{"formula": "Al-doped rutile TiO2 with 2 Al replacing Ti and 1 O vacancy per 16 formula units", "case": "lowest arrangement found, (100) film at -2% biaxial strain, space group Cm, the ideal rutile cell's axes", "xc": "r2SCAN+rVV10", "remark": "not checked against measurements; the rutile cell can't hold a distortion that may lower it; undoped rutile TiO2 comes out much too soft; includes local shifts around the defects", "mean polar displacement Δ_Ti along a [Å]": 0.036, "polar displacement parallel to b averaged over titanium sites [Å]": 0.033, "mean Ti polar displacement along the c axis [Å]": 0.000, "P_ionic from formal oxidation states [μC cm⁻²]": 7.8}